First-principles data

compound, symmetry, system, method, remark, CBM depth below vacuum [eV]
Cs2AgRhF6, Fm-3m, "(110) surface, 12.4 Å film", HSE12, -, 3.15
AsP3, -, "Te dopant on an As site (TeAs) in a sheet, on 1 of 12 sublattice sites", TASK, doubtful, 4.07
(001) layered perovskite K2NiF4 surface, -, 13.0-Å-thick slab, HSE06 hybrid DFT, not the ground state; doubtful, 0.57
(010) monoclinic FeBi2SnO6 surface, P21/c, 6.0-Å-thick slab, GGA-PBEsol, -, 3.84
monoclinic ordered HfS1.5Te0.5, Pm, "2D slab, 2L", r²SCAN+rVV10, doubtful, 4.99
(010) orthorhombic TiIrGe surface, Pnma, 7.9-Å-thick slab, MS-B86bl, -, 4.31
Rb2PdP2, Cmcm, "(100) surface, 6.5 Å film", r2SCAN meta-GGA, -, 0.57
(010) monoclinic ordered Cd0.6Zn0.4Te surface, Cm, 4.5-Å-thick slab, r2SCAN meta-GGA, -, 3.10
(110) tetragonal NaAlSe2 surface, I-42d, 11.7-Å-thick slab, r2SCAN meta-GGA, -, 2.58
(11-20) rhombohedral Hg2Zn3Se2Te3 surface, R3m, 4.3-Å-thick slab, r2SCAN meta-GGA, -, 3.62
(001) antiferroelectric KCN surface, -, 21.1-Å-thick slab, MVS, -, 1.48
MgZn2SSe2, Imm2, "(010) surface, 10.0 Å film", PBEsol+D3(BJ), -, 3.88
AcZn2VN4, I-42m, "(100) surface, 5.3 Å film", GGA-PBEsol, -, 4.27
Sn2PtS5Se, -, "neutral Sn monovacancy (VSn) (next to 5 S and 1 Se) in a sheet, 27-site supercell", GGA-PBEsol, doubtful, 5.56
(110) orthorhombic Ag2HgGeS2Te2 surface, Fmm2, 15.0-Å-thick slab, HSE12, doubtful: this k-mesh is coarse for a metal, 4.09
CdInAsS, R3m, "(11-20) surface, 12.7 Å film", r2SCAN meta-GGA, -, 4.20
(010) monoclinic ScBiSe3 surface, P21/m, 5.9-Å-thick slab, WC, -, 4.20
LaBrI2, -, 2D slab, PBEsol+D3(BJ), -, 3.77
(010) orthorhombic IrAsTe surface, Pca21, 18.5-Å-thick slab, TASK, -, 3.96
orthorhombic NaH3O2, Pbca, "2D slab, 1 monolayer", DFT-LDA, -, 1.63
(110) chalcopyrite AgGaS2 surface, -, 16.0-Å-thick slab, DFT-LDA, -, 4.74
(110) cubic NH4At surface, P-43m, 9.2-Å-thick slab, GGA-PBEsol, -, 2.49
HfSn2GeO8, Cmmm, "(100) surface, 9.9 Å film", HISS+SOC, -, 5.02
(11-20) rhombohedral ScAgTe2 surface, R3m, 6.3-Å-thick slab, r2SCAN meta-GGA, -, 4.33